Within DFT (PBE), Fe3Sb (P6_3/mmc) is found to have a cell volume per atom of 14 Å³ per atom.